Simulation summary

At the r²SCAN level, Zr<sub>4</sub>Ta<sub>4</sub>C<sub>7</sub> (zirconium tantalum carbide) in R3m (ISPIN = 1) shows an E<sub>form</sub> of -0.85 eV/atom.
According to RPBE, K<sub>2</sub>HgSnS<sub>4</sub> (potassium mercury tin sulfide) in I-42m (compare: mixture) has a volume calculated with the RPBE functional of 29.65 Å³/atom and an energy of formation E<sub>f</sub> at the RPBE level of -0.652 eV/atom.
At the a fit to the RPA's screening (on r2SCAN's bands) level, Zn<sub>2</sub>MgRb<sub>2</sub>Si<sub>2</sub>H<sub>12</sub> in R-3m shows a range-separation parameter of 1.12 Å⁻¹.
At the r²SCAN level, LuCo<sub>4</sub>Si<sub>2</sub> (lutetium cobalt silicide) in P4<sub>2</sub>/mnm shows a crystal density of 8.56 g/cc, an energy relative to the most stable decomposition products of 93 meV atom⁻¹, an E<sub>coh</sub> of 5.10 eV/atom and an electronic DOS g(E<sub>F</sub>) of 0.72 per eV per atom.